Computed values

PH3 adsorbed on the clean NiAl(110) surface (molecular adsorption, coverage 1.08 nm⁻²) was studied in vdW-DF2, where its minimum P-Ni distance between adsorbate P and surface Ni equals 2.25 Å.